First-principles data

compound & symmetry & functional & theoretical band gap [eV] \\
\hline
C4H21NO6 & P21/m & DD-r²SCANH & 8.7 \\
K$_2$I$_3$BrF$_2$ & I4mm & HISS & 2.4 \\